tetragonal Tl<sub>2</sub>CrFeF<sub>6</sub> (space group I4/mmm, #139), neutral fluorine self-interstitial, 30-atom cell | PBEsol | net spin magnetic moment per cell 23 Bohr magnetons | max. atomic spin moment m<sub>s</sub> 3.204 Bohr magnetons
TiCoAs (space group Pnma), V substituting for Ti, 1 in 8 | PBEsol | density of electronic states g(E) within roughly 0.4 eV on either side of the Fermi level 0.626 states/eV per atom | spin polarisation of the electronic states near the Fermi level 2.57 % | net spin magnetic moment per cell 0.400 Bohr magnetons | max. atomic spin moment m<sub>s</sub> 0.352 Bohr magnetons
Ti<sub>3</sub>WRu<sub>2</sub>, (110)-oriented slab, about 9 Å thick, with Pt for the outermost Ru | r²SCAN | work function φ 4.6 eV
orthorhombic UWB<sub>4</sub> (space group Cmmm, #65), neutral tungsten monovacancy, 24-atom cell, from the pure elements | LDA (remark: doubtful: it includes the strain energy of another functional's geometry) | energy of formation 2.4 eV